- a Si dangling bond (backed by three N) with added Br near the interface of SiO2 on Si3N4, 6.8 Å into the amorphous Si3N4 from interface 1: HSE06 (remark: one site in one model; shallow levels aren't counted; a lower structure may be missing; the passivant doesn't stay bonded at the defect; the defect moves or rebonds away from this site; a nearby site is lower; a lower state of another sort isn't counted; its rebonding leaves an atom further out short of a bond) stable defect charge at EF − EV = 0, with EV that of a-Si₃N₄ 2 e, q(EF = E_CBM), a-Si₃N₄ 0.00 e
- amorphous In-Ga-Zn-O (In:Ga:Zn = 1:3:6), 42 Zn atoms, defect-free, quenched sample 6: r2SCAN (remark: such values missed their lab check; a learned potential made the glass) mean absolute C_Q(⁶⁷Zn) (all sites) 21.6 MHz, average absolute nuclear quadrupole coupling constant (C_Q) of ⁶⁷Zn for the 37 sites with 4-fold oxygen coordination 21.9 MHz, average absolute nuclear quadrupole coupling constant (C_Q) of ⁶⁷Zn for the 4 sites with 5-fold oxygen coordination 19.9 MHz